First-principles data

[HSE06+D3(BJ)] InGaSTe (space group No. 164), -1.5% biaxial strain in the (0001) plane: calculated smallest direct gap = 0.384 eV, energy relative to the unstrained cell = 3.562 meV/atom, mean in-plane stress, positive in tension = -1.491 GPa
[HSE06] CaSbO2Cl (space group No. 11), +2% biaxial strain in the (001) plane: calculated smallest direct gap = 4.863 eV
[DD-RSH-CAM+SOC] AuPS2 (space group No. 8), +2.4% uniaxial strain along [001], other dimensions held: calculated smallest direct gap = 1.080 eV
[HSE06] AgGaTe2O8 (space group No. 12) (remark: doubtful: it relaxed to a cell whose proportions differ from the given one's by over 8%): calculated smallest direct gap = 2.181 eV
[HISS+SOC] PbMg4SeTe4 (space group No. 139), at 6 GPa: calculated smallest direct gap = 0.936 eV
[HSE06] francium lanthanum sulfide FrLaS2 (space group No. 194): calculated smallest direct gap = 3.610 eV
[HSE06] gallium aluminum nitride GaAlN2 (space group No. 160), +1% biaxial strain in the (0001) plane: calculated smallest direct gap = 3.921 eV
[DD-r2SCANH] PbGe2Te3 (space group No. 8), +1% biaxial strain in the (001) plane: calculated smallest direct gap = 1.230 eV
[GLLB-SC] gallium aluminum antimonide Ga5AlSb6 (space group No. 25): calculated smallest direct gap = 0.544 eV
[GW (G₀W₀@r2SCAN)] magnesium cadmium zinc oxide Mg5CdZn2O8 (space group No. 123): calculated smallest direct gap = 4.783 eV
[PBEsol+D3(BJ)] cesium rubidium chloride CsRb3Cl8 (space group No. 8): calculated smallest direct gap = 2.448 eV
[HSE06] Ga4SnSb2Te (space group No. 121): calculated smallest direct gap = 0.656 eV